DFT results

Within DFT (r2SCAN), triclinic CuSrC (P-1) is found to have a formation energy of -0.08 eV atom⁻¹. Within r²SCAN+rVV10, trigonal Bi₃InZn₃ (P3) is found to have a formation energy of 0.01 eV atom⁻¹. Within DFT (r2SCAN), trigonal Mn₂Re₂C (P-3m1) is found to have a formation energy of 0.03 eV atom⁻¹. Within DFT (r2SCAN), orthorhombic TiYN (Cmm2) is found to have a formation energy of -1.35 eV atom⁻¹. Within DFT (r2SCAN), SmAgUO5 (P21/c) is found to have a formation energy of -2.88 eV atom⁻¹. Within DFT (r2SCAN), orthorhombic Ca₅Cs₂ClF₁₁ (Cmmm) is found to have a formation energy of -3.84 eV atom⁻¹. Within DFT (r2SCAN), RbNaCoMnSe3 (C2/m) is found to have a formation energy of -0.96 eV atom⁻¹. triclinic Mo₂S₅ (P1) was studied in r²SCAN+rVV10, where its formation energy equals -0.84 eV atom⁻¹. rhombohedral CuPrO₃ (R-3c) was studied in r²SCAN+U, where its formation energy equals -2.21 eV atom⁻¹. Within DFT (r2SCAN), Nb2MoZn6 (Cmmm) is found to have a formation energy of -0.11 eV atom⁻¹. orthorhombic SnPdFe₂ (Cmcm) was studied in DFT (r2SCAN), where its formation energy equals -0.07 eV atom⁻¹. CuRu3O12 (R3c) was studied in r²SCAN+U, where its formation energy equals -0.78 eV atom⁻¹. Within DFT (r2SCAN), orthorhombic NiTi₂B₃ (Pmmm) is found to have a formation energy of -0.92 eV atom⁻¹. ZrO(NO3)2 (P21/m) was studied in r²SCAN+rVV10, where its formation energy equals -1.29 eV atom⁻¹. rhombohedral SnTlPm₃Ca₃N₂ (R-3m) was studied in r²SCAN+rVV10, where its formation energy equals -1.09 eV atom⁻¹. Within r²SCAN+U, orthorhombic Fe₂LiSbO₆ (Cmc2₁) is found to have a formation energy of -1.72 eV atom⁻¹.